Compound	Symmetry	System	Method	Result
Pt2Ag	P-3m1	-	DFT (PBEsol)	density of states within about 0.4 eV of the Fermi energy 0.986 states/eV per atom; Hill shear modulus 66.95 GPa; Young's modulus (Voigt–Reuss–Hill average) 182.7 GPa; elastic stiffness c11 374.4 GPa; elastic stiffness c12 171.4 GPa; elastic stiffness c13 155.3 GPa
Sr3Pb3N2Bi2	P-6m2	periodic 1/1 multilayer	r2SCAN meta-GGA	density of states within about 0.4 eV of the Fermi energy 0.160 states/eV per atom
AgCu2	Cmcm	-	BLYP	density of states within about 0.4 eV of the Fermi energy 0.274 states/eV per atom
TiNiIn	P63/mmc	-	r2SCAN meta-GGA	density of states within about 0.4 eV of the Fermi energy 0.748 states/eV per atom
SrSb2	P21/m	-	DFT (PBEsol)	density of states within about 0.4 eV of the Fermi energy 0.295 states/eV per atom
TaZrInAl	P4mm	-	SCAN	density of states within about 0.4 eV of the Fermi energy 0.462 states/eV per atom
MgNbFeCo	P4/nmm	periodic 1/1 multilayer	HSE03	density of states within about 0.4 eV of the Fermi energy 0.150 states/eV per atom
CaAg2	P6/mmm	-	MS2	density of states within about 0.4 eV of the Fermi energy 0.390 states/eV per atom
ScCoB2	Amm2	-	DFT (PBEsol)	density of states within about 0.4 eV of the Fermi energy 0.683 states/eV per atom; Hill shear modulus 72.66 GPa; Young's modulus (Voigt–Reuss–Hill average) 187.1 GPa; maximum phonon frequency at Γ (simulation cell) 969.8 cm-1; isotropic Poisson ratio (VRH) 0.288; v_L (polycrystal) 7.207 km s⁻¹
WIr4	I4/m	-	r²SCAN-L	density of states within about 0.4 eV of the Fermi energy 0.874 states/eV per atom
Ba4Mg3Cd	Im-3m	-	r2SCAN meta-GGA	density of states within about 0.4 eV of the Fermi energy 0.911 states/eV per atom
body-centered tetragonal indium	-	-	DFT-LDA	density of states within about 0.4 eV of the Fermi energy 0.458 states/eV per atom